Computed values

1. Ga substituting for Ag at the Σ5 (310)[001] symmetric tilt grain boundary in fcc Ag, one Ga atom per 0.27 nm² of boundary, pulled along its normal at 0 K with the lateral lattice held, 40-site bicrystal 4.1 Å across at its narrowest with boundaries 13 Å apart, strain counted from the clean bicrystal's length: r²SCAN distance between the Ag-Ag neighbours that the load stretches most (at 0% strain) 3.31 Å, radius of the largest void, to the nearest nucleus (at 0% strain) 2.3 Å